First-principles data

According to PBE, ZrTaC2 in R-3m has a ΔHf of -0.81 eV per atom.

At the PBEsol level, LiCuB2C2 in Imm2, No. 44 (under uniaxial strain of -0.8% in the [001] direction) shows a strain energy of 0.838 meV per atom and an applied uniaxial stress (σ > 0 for tension) of -3.964 GPa.

According to rev-vdW-DF2, CdSnZnO3 in P4mm has a ΔHf of -1.12 eV per atom.

At the PET-OMat-S (machine-learned potential) level, GaGe3 in Fm-3m shows an atomic volume of 19.3 Å^3/atom.

According to PBE, ZrGe in Cmcm has a ΔHf of -0.58 eV per atom.

At the LDA level, CrGe2S3 in Immm, No. 71 (under uniaxial strain of +1.2% in the [001] direction) shows a magnetic moment of 0.67 μ_B/atom.

At the SevenNet-0 (machine-learned potential) level, GeSi3O8 in C2, No. 5 shows an atomic volume of 15.4 Å^3/atom.

At the r2SCAN level, Zn5SeTe4 in Imm2 (+2.25% biaxial strain in the (001) plane) shows a distance from zinc to the furthest atom in its first coordination sphere of 2.677 angstrom and a perpendicular strain ε⊥ along the (001) normal of -2.602 %.